Simulation summary

r2SCAN run on Ba2Ag3GaAl4 (P-4m2) finished: interband contribution to ε2 at 3 eV = 9.8, interband contribution to ε2 at 5 eV = 5.5